Computed values

Q: What does r²SCAN give for silicon-site zirconium in zinc-blende GeSi in F-43m?
A: The r_min(Zr–Ge), charge state q = 0 is 2.55 Å and the Δr(Zr) from the lattice site, q = 0 is 1.08 Å.